Simulation summary

According to SevenNet-0 (machine-learned potential), the (110) surface of Ti4CO (I41md) (9.9 Å film) has a surface energy per unit area of 1.83 J/m^2.

According to PBEsol, the (110) surface plane of V₂ZnO₆ (Amm2, no. 38) (7.4 Å thick layer) has a surface energy per unit area of 0.31 J/m^2.

At the MACE-MPA-0 (machine-learned potential) level, the (100) surface plane of Fe₄ScP₂ (P4₂/mnm, no. 136) (10.2 Å thick layer) shows a surface energy per unit area of 2.20 J/m^2.

At the PET-OMat-S (machine-learned potential) level, the (010) surface of orthorhombic MnNiGe (Pnma) (7.3 Å film) shows a surface energy per unit area of 1.68 J/m^2.

At the r2SCAN level, the (100) surface of UCuC2 (P4/nmm) (5.2 Å film) (remark: doubtful: it includes the strain energy of another functional's geometry) shows a surface energy per unit area of 2.10 J/m^2.

According to HISS+SOC, the (010) surface plane of Sr₂ZnPBi (P2₁/m, no. 11) (6.7 Å thick layer) (remark: doubtful: it includes the strain energy of another functional's geometry) has a surface energy per unit area of 0.76 J/m^2.

At the PET-MAD-S 1.6 (machine-learned potential) level, the (10-10) surface of Mg2Ni3P (P63/mmc) (8.5 Å film) shows a surface energy per unit area of 1.65 J/m^2.

At the optB88-vdW level, the (110) surface plane of GaPdY₂ (Fm3̄m, no. 225) (12.4 Å thick layer) (remark: doubtful: it includes the strain energy of another functional's geometry) shows a surface energy per unit area of 1.13 J/m^2.

At the OFR2 level, the (110) surface plane of In₃Te (Pnma, no. 62) (8.8 Å thick layer) (remark: doubtful: it includes the strain energy of another functional's geometry) shows a surface energy per unit area of 0.32 J/m^2.

According to WC, the (001) surface plane of alpha-cristobalite BeF₂ (P4₁2₁2, no. 92) (8.3 Å thick layer) (remark: doubtful: it includes the strain energy of another functional's geometry) has a surface energy per unit area of 1.02 J/m^2.

At the r2SCAN level, the (100) surface plane of CoVSrP₂ (I4̄m2, no. 119) (5.7 Å thick layer) (remark: doubtful: it includes the strain energy of another functional's geometry) shows a surface energy per unit area of 1.53 J/m^2.

At the PET-OMat-S (machine-learned potential) level, the (112̄0) surface plane of VMnRbBr₆ (P312, no. 149) (6.7 Å thick layer) shows a surface energy per unit area of 0.07 J/m^2.